Simulation summary

α-cristobalite SiO2(101) with 4.9 single silanols per nm², N atom (in C8H26N4Zr; bonded to H, 2 C and Zr; donating an H bond to O) of reacted Zr(NMe2)4 (turned into C8H26N4Zr (with H2 from the slab, on O)), coverage 0.61 per nm² by r2SCAN ΔSCF on r2SCAN+rVV10 geometries (remark: not checked against measurements; other products may be lower) → binding-energy shift of the N 1s photoelectron peak relative to the N site bonded to 2 C and Zr in the gas-phase TDMAZ precursor 1.78 eV, initial-state ΔBE of N 1s (reference: N bonded to 2 C and Zr in Zr(NMe2)4 vapor) 1.93 eV, final-state (screening) part of the N 1s shift (relative to N bonded to 2 C and Zr in gaseous Zr(NMe2)4) -0.15 eV
amorphous HfO2 with 6.7 OH per 100 Å² of surface, reaction O-H* + Hf(MeCp)2Me(OMe) → O-Hf(MeCp)2(OMe)* + CH4 (Hf(MeCp)2Me(OMe) = methoxo(methyl)bis(methylcyclopentadienyl)hafnium) at a full inhibitor layer of aniline (bound by aniline + OH* → C6H6N* + H2O; 4.2 per nm²), less one molecule per cell,, 1.19 nm² cell, gas at 10 Pa by transition-state theory on r2SCAN+rVV10 (remark: not checked against measurements; a surface atom is drawn up, over an unknown barrier; an unconfirmed saddle; one patch of a glass that a learned potential made; with estimated vibrations) → lg(r_net / s⁻¹) per site, competing pathways excluded, T = 150 °C -23.5, lg(r_net / s⁻¹) per site, competing pathways excluded, T = 250 °C -19.9, lg(r_net / s⁻¹) per site, competing pathways excluded, T = 350 °C -17.5
InNi2La2 (space group P4/mbm), r2SCAN structure by hybrid DFT (HSE06) → ρ₀λ product along a (constant mean free path approximation) 18.2 ×10⁻¹⁶ Ω m², product of bulk resistivity and electron mean free path for current along c, with constant mean free path 14.4 ×10⁻¹⁶ Ω m², ρλ product (constant mean free path, from the direction-averaged conductivity) 16.7 ×10⁻¹⁶ Ω m²
a-InGaZnO4 cooled at a rate of 3 × 10¹² K/s, In atom (bonded to 5 O and 1 H; to 6 O without the defect; 2.19 Å from the defect) at an O vacancy holding one H (charge +1; as H on metal; the missing O was bonded to 3 In; nearest metals In at 2.1 Å, In at 2.1 Å, In at 2.2 Å, Zn at 2.9 Å and Ga at 3.4 Å) by HSE06 on r2SCAN geometries (remark: such values missed their lab check, which had only other elements; a learned potential made the glass) → C_Q(¹¹⁵In) -223 MHz
loss of O⁻ from gaseous CoOBr⁻ to give CoBr by ωB97M-V//ωB97X-D3(BJ) (remark: not checked against measurements; unsure, as CCSD(T) disagrees) → fragmentation energy at 0 K 5.30 eV
diffusion of the W self-interstitial along the (112)[1-10] symmetric tilt grain boundary in C11b WSi2 by DFT (r2SCAN) (remark: not checked against measurements) → E_segr vs the same defect in bulk WSi2 (<0 = bound) -6.49 eV
6-atom Ir cluster on the Co(0001) surface, lowest form found, unreacted with the surface by r2SCAN+rVV10 (remark: this method missed its lab check; a larger cell may hold a lower, longer shape) → per-atom dissociation energy of the supported cluster into isolated adatoms 0.69 eV, E_form per atom (vs. bulk metal) 1.04 eV, Eb/n relative to isolated gas-phase atoms (positive = bound) 6.54 eV, fragmentation energy into adsorbed clusters of 3 and 3 atoms 2.32 eV
hydroxylated alpha-phase Al2O3 (0001) with 15.3 × 10¹⁴ bridging OH groups per cm², C atom (bonded to 3 H and N; one of 8 alike) of intact adsorbed Zr(NMe2)4, coverage 0.73 per nm² by r2SCAN+rVV10 → smallest bond length d(C–H) 1.09 Å, longest C–H bond 1.10 Å, length of the C–N bond 1.45 Å, height relative to the topmost heavy atom of the surface before adsorption 2.8 Å
W(110) (clean surface), reaction C4H7O* + H2 → butanal + H* at a full inhibitor layer of butanal (bound by butanal → C4H7O* + ½ H2; 4.0 per nm²), 1.48 nm² cell by r2SCAN+rVV10 (remark: this method missed its lab check on layers' densities and losses) → reaction energy to the adsorbed products, relative to the separated reactants -1.06 eV, reaction energy to the fully separated products, referenced to the separated reactants 1.38 eV, ΔE, separated reactants → separated products, annealed surface 1.15 eV, energy cost of desorbing the volatile by-product 2.44 eV
S substituting for Si at the (211) twin boundary in C11b MoSi2, most stable site, one solute atom per 0.85 nm² by DFT (r2SCAN) → shortest S–Si interatomic distance involving the solute 2.26 Å, shortest S–Mo interatomic distance involving the solute 2.51 Å, q_Bader of the S solute -1.11 e, Voronoi cell volume of the S solute 14.1 Å³
monoclinic ZrO2, In_{Zr}, net spin 2 μB at charge +1 and 1 μB at charge 0 by DD-r2SCAN (remark: the same atoms are lower as another defect; from an extrapolated curve; such values missed their lab check) → relaxation energy in charge state +1, from the equilibrium geometry of charge state 0 1.12 eV, Huang–Rhys factor in charge state +1, starting from the geometry of charge state 0 29
one Ta atom filling a single Mo vacancy 0.6 Å beneath the Si-terminated (110) facet of Mo3Si by BEEF-vdW on rescaled rev-vdW-DF2 geometries (remark: the same calculation in rev-vdW-DF2 missed its lab check on pure metals) → Ta-for-Mo substitution energy vs. solid tantalum and molybdenum -0.43 eV, E_seg (vs. equivalent site 4.1 Å deep, negative when this site is preferred) -0.28 eV